SCAN+rVV10 predicts that tetragonal LaTi2GaC (P4/mmm, no. 123) has a cell volume per atom of 18.8 Å3/atom. r2SCAN+D3(BJ)-ATM gives orthorhombic Na3AlAs2 (Ibam, no. 72) a cell volume per atom of 23.4 Å3/atom. r2SCAN+rVV10 predicts that orthorhombic CaB2Se4 (Cccm, no. 66) has a cell volume per atom of 20.7 Å3/atom. r2SCAN+D3(BJ)-ATM predicts that Sc5AlN6 (Cmmm) has a cell volume per atom of 10.9 Å3/atom. DFT-r2SCAN predicts that trigonal ScInGa2N4 (P3m1, no. 156) has a cell volume per atom of 13.2 Å3/atom. DFT-HSE06 gives rhombohedral Mg2Pb2S3Se (R3m, no. 160) a cell volume per atom of 29.2 Å3/atom. DFT-r2SCAN predicts that rhombohedral BaSr3O3 (R3m, no. 160) has a cell volume per atom of 27.7 Å3/atom. SevenNet-0 (machine-learned potential) gives tetragonal TaVIr6Al4 (I4/mmm, no. 139) (uniaxially strained by +1.2% along [001]) a cell volume per atom of 14.2 Å3/atom. DFT (LDA) predicts that CdHgS2 (R3m) (at 6 GPa) has a cell volume per atom of 22.7 Å3/atom. DFT-r2SCAN predicts that CsCaP (P4/nmm) has a cell volume per atom of 34.9 Å3/atom. N12 predicts that orthorhombic Ta2Al (Fmmm, no. 69) has a cell volume per atom of 16.8 Å3/atom. DFT-HSE06 gives orthorhombic RuNiGaAl (Pmmm, no. 47) a cell volume per atom of 12.6 Å3/atom.